Calculated properties

TaCu$_{2}$Al$_{5}$ (space group I4/mmm), 6 GPa
functional: EAM (force field)
elastic constant C44: 63.75 GPa
Poisson's ratio (Hill average): 0.375
longitudinal speed of sound in a polycrystal: 5.211 km/s
transverse speed of sound in a polycrystal: 2.330 km/s
elastic Debye temperature: 319.8 K

Sr$_{3}$Hg$_{2}$P$_{4}$ (space group C2/m), biaxially strained by +2% in the (010) plane
functional: PET-OMat-S (machine-learned potential)
volume: 25.9 Å³ per atom

AgCuCdSiTe$_{4}$ (space group I$\bar{4}$)
functional: DFT (LDA)
formation energy: -0.11 eV per atom

B2 PdCu
functional: DFT-r2SCAN
bulk modulus: 174 GPa

Ag$_{2}$SiTe$_{3}$ (space group Imm2), +1.5% strain along the [100] axis, no transverse cell relaxation
functional: PET-MAD-S 1.6 (machine-learned potential)
energy relative to the unstrained cell: 1.193 meV/atom
uniaxial stress, positive in tension: 0.850 GPa

PdSBr (space group C2/m), biaxially strained by -1.5% in the (001) plane
functional: GW (G₀W₀@PBE)
computed smallest direct gap: 1.661 eV

LiSb$_{3}$O$_{4}$Br$_{2}$ (space group Amm2), biaxially strained by -1% in the (100) plane
functional: DFT-HSE06
longest distance from Br to its first shell of neighbours: 4.219 Å
strain normal to the (100) plane: 0.213 %

Ti$_{5}$Al$_{2}$C$_{3}$ (space group R$\bar{3}$m), biaxially strained by +2% in the (11$\bar{2}$0) plane
functional: optB88-vdW
density of states within about 0.2 eV of the Fermi level: 0.352 states/eV per atom

Rb$_{2}$TaBr$_{2}$I$_{4}$ (space group I4/mmm)
functional: DFT-PBEsol
formation energy: -1.21 eV per atom

CaZrSiGeO$_{7}$ (space group P1), biaxially strained by -2.4% in the (001) plane
functional: HSEsol
computed band gap: 6.37 eV

SrMgAg$_{5}$ (space group I$\bar{4}$m2)
functional: DFT-HSE06
lowest optical phonon at the zone centre (negative if imaginary): 61.73 cm⁻¹

BaHfAs$_{2}$O$_{8}$ (space group P$\bar{3}$m1)
functional: DFT (LDA)
remark: doubtful: it includes the strain energy of another functional's geometry
formation energy: -2.42 eV per atom

Au2Sb3 (space group P63/mmc), on the lattice of Au2Bi3
functional: HISS
computed band gap: 0.00 eV

Ba$_{4}$SrO$_{5}$ (space group I4/m)
functional: rigid-ion Morse (force field)
elastic constant C44: 18.64 GPa
Poisson's ratio (Hill average): 0.280
longitudinal speed of sound in a polycrystal: 4.127 km/s
transverse speed of sound in a polycrystal: 2.283 km/s
elastic Debye temperature: 278.8 K

Ta$_{5}$Mn$_{3}$ (space group P4/mmm)
functional: DFT-PBEsol
formation energy: -0.20 eV per atom

In$_{2}$B$_{2}$N$_{3}$P (space group Imm2)
functional: DFT-r2SCAN
hole mass (harmonic mean over directions): 0.294 m_e

Co$_{2}$NiSi$_{2}$ (space group P3m1)
functional: PBEsol+DMFT
computed band gap: 0.00 eV

MnS2 (space group P-3m1), +3.6% biaxial strain in the (0001) plane
functional: MVS
magnetic moment: 1.00 μB per atom

Na$_{4}$BiCo$_{3}$O$_{8}$ (space group R$\bar{3}$m)
functional: PBE+U
lattice constant a: 6.306 Å
lattice constant c: 16.30 Å

Fr3HCl2 (space group P-3m1)
functional: DFT-PBEsol
elastic constant C33: 17.89 GPa
elastic constant C44: 9.90 GPa
Poisson's ratio (Hill average): 0.278
longitudinal speed of sound in a polycrystal: 1.966 km/s
transverse speed of sound in a polycrystal: 1.090 km/s
elastic Debye temperature: 105.6 K

Ru$_{6}$Al$_{5}$P (space group Immm)
functional: PET-OMat-S (machine-learned potential)
remark: without LO-TO splitting
highest zone-center phonon: 363 cm⁻¹

Pb$_{2}$ZnO$_{2}$Cl$_{2}$ (space group C2/m)
functional: r2SCAN+rVV10
electron effective mass: 0.45 electron masses

Sc$_{2}$TaFe (space group Imm2)
functional: PET-OMat-S (machine-learned potential)
shear modulus (Hill average): 55.76 GPa
Young's modulus (Hill average): 140.3 GPa
Poisson's ratio (Hill average): 0.258
longitudinal speed of sound in a polycrystal: 4.816 km/s
transverse speed of sound in a polycrystal: 2.751 km/s
elastic Debye temperature: 344.7 K

Ti$_{2}$WAl$_{2}$ (space group C2/m)
functional: EAM (force field)
remark: doubtful: it relaxed to a cell whose proportions differ from the given one's by over 8%
volume: 17.7 Å³ per atom

BaSeP2O8 (space group C2/m), -3% biaxial strain in the (001) plane
functional: DFT-HSE06
volume: 13.4 Å³ per atom

W$_{7}$Ge (space group I4/mmm)
functional: DFT-r2SCAN
formation energy: 0.18 eV per atom

InB$_{4}$P$_{3}$As$_{2}$ (space group R3m)
functional: DFT (LDA)
remark: doubtful: it includes the strain energy of another functional's geometry
formation energy: -0.04 eV per atom

BaSrCl4 (space group P4/mmm), +1.6% biaxial strain in the (110) plane
functional: DFT-HSE06
computed smallest direct gap: 6.436 eV
hole mass (harmonic mean over directions): 1.100 m_e
energy relative to the unstrained cell: 3.336 meV/atom
mean in-plane stress, positive in tension: 1.058 GPa

ScPt$_{2}$Cd (space group P4/mmm)
functional: DFT-HSE06
density of states within about 0.2 eV of the Fermi level: 0.208 states/eV per atom
mean Fermi velocity: 10.06 10⁵ m/s

BaCdBiH (space group P4/nmm)
functional: DFT-PBEsol
lowest optical phonon at the zone centre (negative if imaginary): 30.68 cm⁻¹

AgIn (space group Pm$\bar{3}$m)
functional: DFT-PBEsol
formation energy: 0.03 eV per atom

Li4SiGeS6 (space group Cm), +3% biaxial strain in the (001) plane, other dimensions held
functional: DFT-r2SCAN
energy relative to the unstrained cell: 9.127 meV/atom
mean in-plane stress, positive in tension: 2.459 GPa